Computed values

Calculations on La3Cd4 [Immm] with SOGGA (remark: doubtful) yield a DOS near E_F (about ±0.2 eV) of 1.013 states/eV per atom.

Calculations on Cd4PbTe5 [R-3m] (P = 3 GPa) with hybrid DFT (HSE06) (remark: doubtful) yield a DOS near E_F (about ±0.2 eV) of 0.146 states/eV per atom.

Calculations on LaAlSi2 [P-3m1] with PBEsol+SOC yield a DOS near E_F (about ±0.2 eV) of 0.313 states/eV per atom.

With PBEsol+SOC, we obtain for GdMn2Si2 [I4/mmm] ((001)-plane biaxial strain: +1.6%) a DOS near E_F (about ±0.2 eV) of 0.547 states/eV per atom, a maximum atom-resolved spin moment of 6.726 μ_B and a maximum absolute m_orb over all atomic sites of 0.029 μ_B.

With hybrid DFT (HSE06), we obtain for TaPd2Au [I4/mmm] (in the TaPd2Cu lattice) a DOS near E_F (about ±0.2 eV) of 0.460 states/eV per atom, an average v_F of 4.264 10⁵ m/s, a shear modulus (VRH average) of 108.3 GPa, a polycrystalline Young's modulus (Hill) of 292.4 GPa, a c11 of 399.5 GPa and a c12 of 295.7 GPa.

Calculations on ScBi2Se4 [R-3m] with DFT (r2SCAN) yield a DOS near E_F (about ±0.2 eV) of 0.413 states/eV per atom.

Calculations on Sc4Ir3 [R-3m] (+1% uniaxial strain along [11-20]) with AM05 yield a DOS near E_F (about ±0.2 eV) of 0.598 states/eV per atom.

With DFT (r2SCAN), we obtain for Hf2C [P-3m1] (in the Ta2C lattice) a DOS near E_F (about ±0.2 eV) of 0.486 states/eV per atom, an average v_F of 3.894 10⁵ m/s, a shear modulus (VRH average) of 112.5 GPa, a polycrystalline Young's modulus (Hill) of 295.1 GPa, a c11 of 513.9 GPa and a c12 of 133.2 GPa.

With AM05, we obtain for Fe5Pt4Pd [Pmmm] (P = 12 GPa) a DOS near E_F (about ±0.2 eV) of 0.625 states/eV per atom, a spin polarization P close to the Fermi level of -35.16 % and a maximum atom-resolved spin moment of 2.795 μ_B.

Calculations on GaB3N3P [Imm2] with r2SCAN-L (remark: doubtful) yield a DOS near E_F (about ±0.2 eV) of 0.295 states/eV per atom.

Calculations on PbNiPt2O6 [Cmmm] with LAK yield a DOS near E_F (about ±0.2 eV) of 0.399 states/eV per atom.

With PBEsol+D3(BJ), we obtain for SrAu3Ge [P4/nmm] a DOS near E_F (about ±0.2 eV) of 0.435 states/eV per atom.